First-principles data

formula  space group  case  functional  remark  result
C7 Ta4 V3  R3̄m, rhombohedral  -  PBE  -  density of states within about 0.4 eV of the Fermi level 0.457 states/eV per atom
Cu1 In1 Pd2  P6̄m2, hexagonal  at 4 GPa  PBE  -  density of states within about 0.2 eV of the Fermi level 0.520 states/eV per atom
Co1 Ni2 Ru1  Cc, monoclinic  -2.4% uniaxial strain along [100]  PBE  -  net magnetic moment 0.72 μB/atom
TaSbS5  Pm  -  PBEsol  doubtful: the gap is so narrow that the bands may be inverted  mean electron effective mass 0.52 m_e